Computed values

We ran r2SCAN on Y2ThSiON4 (Fmm2) and found that its density is 7.46 g/cm³, its energy above competing phases is 106 meV/atom and its cohesive energy is 6.61 eV/atom.

When ZrCu2Si2 (#139) is calculated with r2SCAN, the density is 6.40 g/cm³, the energy above competing phases is -15 meV/atom, the cohesive energy is 5.06 eV/atom and the states at Fermi level is 0.20 per eV per atom.

We ran r2SCAN on ZrCu2Zn3 (#191) and found that its density is 7.91 g/cm³, its cohesive energy is 3.22 eV/atom and its states at Fermi level is 0.305 per eV per atom.

When Pt2In3 (#156) is calculated with r2SCAN, the density is 12.08 g/cm³, the energy above competing phases is 42 meV/atom, the cohesive energy is 4.28 eV/atom and the states at Fermi level is 0.30 per eV per atom.

When TiGe3O8 (#12) is calculated with r2SCAN, the density is 5.68 g/cm³, the energy above competing phases is 27 meV/atom and the cohesive energy is 5.42 eV/atom.

When ReRh (#51) is calculated with PBEsol, the density is 17.32 g/cm³, the energy above competing phases is -18 meV/atom and the states at Fermi level is 0.50 per eV per atom.

We ran r2SCAN on CsTi2W7Si18N36 (#187) and found that its density is 4.90 g/cm³, its energy above competing phases is 33 meV/atom, its cohesive energy is 6.17 eV/atom and its states at Fermi level is 0.13 per eV per atom.

We ran r2SCAN on Mn3AlC (#63) and found that its density is 5.76 g/cm³, its energy above competing phases is -9 meV/atom, its cohesive energy is 4.36 eV/atom and its states at Fermi level is 0.46 per eV per atom.

We ran r2SCAN on NaLuPt6Au2B2 (#191) and found that its density is 15.03 g/cm³, its energy above competing phases is 23 meV/atom, its cohesive energy is 5.49 eV/atom and its states at Fermi level is 0.23 per eV per atom.

When MgPt(BO3)2 (#148) is calculated with r2SCAN, the density is 6.07 g/cm³, the energy above competing phases is 1 meV/atom and the cohesive energy is 5.81 eV/atom.

We ran r2SCAN+U on MnAs4O7 (#1) and found that its density is 3.99 g/cm³ and its energy above competing phases is 3 meV/atom.

When Y11MnW12O48 (P2/m) is calculated with r2SCAN+U, the density is 7.17 g/cm³ and the energy above competing phases is 89 meV/atom.

We ran r2SCAN on gallium monosulfide (#160) and found that its density is 3.75 g/cm³, its energy above competing phases is -94 meV/atom and its cohesive energy is 3.67 eV/atom. In the lab, GaS (hexagonal (lamellar), P63/mmc) shows a density of 3.86 g/cm³.

When Fe3Al2Si3O12 (#9) is calculated with r2SCAN+U, the density is 4.31 g/cm³ and the energy above competing phases is -2 meV/atom. As measured, Fe3Al2Si3O12 (garnet (almandine), Ia-3d) has a density of 4.32 g/cm³ (pure synthetic).

We ran r2SCAN on MgZnBe2Te4 (#7) and found that its density is 4.82 g/cm³, its energy above competing phases is 31 meV/atom and its cohesive energy is 3.09 eV/atom.

When calcite-type gallium orthoborate is calculated with r2SCAN, the density is 4.98 g/cm³, the energy above competing phases is -28 meV/atom and the cohesive energy is 5.85 eV/atom.

When ZrCo2Ge2 (#139) is calculated with r2SCAN, the density is 8.13 g/cm³, the energy above competing phases is 48 meV/atom, the cohesive energy is 5.00 eV/atom and the states at Fermi level is 0.45 per eV per atom.

We ran r2SCAN on BaIr2Al9 (#191) and found that its density is 5.45 g/cm³, its energy above competing phases is -33 meV/atom, its cohesive energy is 4.68 eV/atom and its states at Fermi level is 0.13 per eV per atom.

When MnIr4 (#87) is calculated with r2SCAN, the density is 19.52 g/cm³, the energy above competing phases is 17 meV/atom, the cohesive energy is 6.54 eV/atom and the states at Fermi level is 0.77 per eV per atom.

We ran r2SCAN on AgCu3O4 (#65) and found that its density is 6.42 g/cm³, its energy above competing phases is 24 meV/atom, its cohesive energy is 3.86 eV/atom and its states at Fermi level is 0.31 per eV per atom.

We ran r2SCAN+rVV10 on KCuZrSe3 (#63) and found that its density is 5.03 g/cm³, its energy above competing phases is -56 meV/atom and its cohesive energy is 4.50 eV/atom.

When Cs4Li4Cu2Ga2Se5S3 (P1) is calculated with r2SCAN, the density is 4.35 g/cm³, the energy above competing phases is 23 meV/atom and the cohesive energy is 3.40 eV/atom.

When Sr8Ni11Rh (#164) is calculated with r2SCAN+rVV10, the density is 4.81 g/cm³, the energy above competing phases is 8 meV/atom, the cohesive energy is 3.81 eV/atom and the states at Fermi level is 0.59 per eV per atom.

We ran r2SCAN on La3HfN4 (#13) and found that its density is 8.25 g/cm³, its energy above competing phases is 42 meV/atom, its cohesive energy is 6.28 eV/atom and its states at Fermi level is 0.20 per eV per atom.